Simulation summary

CGeSiSn(010) in Pmm2, 16.9 Å film by r²SCAN+D3(BJ) => calculated E_gap 0.00 eV
BaMg in P4/mmm by PET-OMat-S (machine-learned potential) => formation energy from the elements -0.05 eV atom⁻¹
ScSn2Zr3 in P-4m2, antimony-on-tin substitution (SbSn), 1 in 8 by DFT-PBEsol => substitution energy -0.57 eV
AgPd8Te2(110) in C2/m, 7.8 Å film by r²SCAN-L => electronic density of states near the Fermi level (within about 0.2 eV) 0.609 states/eV per atom
Ag2CuS4Ti in I-42m, neutral titanium vacancy (VTi), 40-atom cell by r²SCAN+D3(BJ)-ATM (remark: doubtful: the average over energy may be far from the value at the Fermi level itself, and can even change the other way) => electronic density of states near the Fermi level (within about 0.4 eV) 0.570 states/eV per atom
Ga4Ir3Pt in P4/mmm, neutral gallium antisite on the platinum site (GaPt), 32-atom cell by N12 => electronic density of states near the Fermi level (within about 0.4 eV) 0.334 states/eV per atom
Ca4Sr3Zn in P4/mmm, neutral calcium antisite on the strontium site (CaSr) (site 2 of 2), 32-atom cell, from the pure elements by DFT-r2SCAN => defect formation enthalpy ΔHf -0.03 eV
Ag2Pt3(0001) in R-3m, 11.7 Å film by DFT-PBEsol => electronic density of states near the Fermi level (within about 0.2 eV) 0.582 states/eV per atom